Calculated properties

r²SCAN gives Si substituting for Ge (site 2 of 2) in HfGe3O8 (P2/m) (1 in 12) (remark: doubtful: two programs disagree under PBEsol) a substitution energy of -2.7 eV. PBEsol predicts that an In substitutional on Si ($\mathrm{In_{Si}}$) in PtPdSi (P4/nmm) (1/8 substitution) has a substitution energy of 0.7 eV.